When Sc2GaN3 (Immm, orthorhombic) is calculated with revPBE, the calculated lowest direct band-gap energy E_dir is 1.789 eV. When Sr2PbSn3O9 (P4/mmm) (at 4.5 GPa) is calculated with HSE06, the calculated lowest direct band-gap energy E_dir is 4.344 eV. We ran PBE on SnSi3O8 (C2, monoclinic) and found that its calculated lowest direct band-gap energy E_dir is 3.477 eV. When YAlO3 (R-3c) is calculated with mBJ, the calculated lowest direct band-gap energy E_dir is 6.147 eV. When In2Ga2SSe3 (P3m1) (at 2 GPa) is calculated with HSE06@PBE, the calculated lowest direct band-gap energy E_dir is 1.303 eV. We ran LDA on InAlS3 (R3c) (+2% biaxial strain in the (0001) plane, other dimensions held) and found that its calculated lowest direct band-gap energy E_dir is 1.240 eV. We ran PBE0@PBE on Ga2AlP3 (I-4m2) (at 2 GPa) and found that its calculated lowest direct band-gap energy E_dir is 3.146 eV. We ran PBE0 on GaAlSb2 (P3m1, trigonal) ((11-20)-plane biaxial strain: -4.5%, cell clamped out of plane) and found that its calculated lowest direct band-gap energy E_dir is 1.314 eV.